Simulation summary

Sn at the Σ11 (113)[1-10] symmetric tilt grain boundary in bcc Mo, one solute atom per 0.99 nm² by RPBE (remark: only its sign in r2SCAN was checked against measurements) → free-surface minus interface segregation energy per solute atom (Rice-Wang, negative = embrittling), with the most stable site on either fracture surface -1.44 eV